At the PET-MAD-S 1.6 (machine-learned potential) level, GaSb [R-3m] (under uniaxial strain of +2% in the [0001] direction) shows a volume of 29.4 Å³/atom.
At the r²SCAN level, PdCuZn2 [Fm-3m] shows a volume of 13.3 Å³/atom.